Calculated properties

At the RPBE//rev-vdW-DF2 level, the reaction MoCp(CO)2(NO)* → Mo(cyclo[CCHCHCHCH])(CO)2(NO)* + H* on Mo(110) precovered with 11.4 H per nm² (1.75 nm² cell) (remark: the barrier may be too high, as the path starts above the reactants' lowest state) shows a TS energy vs. gas-phase reactant of -0.64 eV and a ΔE_TS relative to the clean surface (gas-phase reference for both) of 0.55 eV.

At the rev-vdW-DF2 level, the reaction Ru(EtCp)(dmpd)* → Ru(cyclo[C(CHCH3)CHCHCHCH])(dmpd)* + H* on Ru(0001) precovered with 5.0 H per nm² (1.59 nm² cell, dmpd: 2,4-dimethylpentadienyl) (remark: this method missed its lab check on clean surfaces' barriers; the search may have missed a lower arrangement of the layer; any barrier to entering the layer is left out) shows a TS energy vs. gas-phase reactant of -1.13 eV.